Calculations on Mg4AuZn3 in R-3m with HSE03 yield a calculated band gap Eg of 0.00 eV.
Calculations on a Ge dopant on a P site (site 1 of 3) in In3Ga2P5 in C2 (1 of 15 replaced) with PET-OMAD-S (machine-learned potential) yield an energy of substitution of 1.27 eV.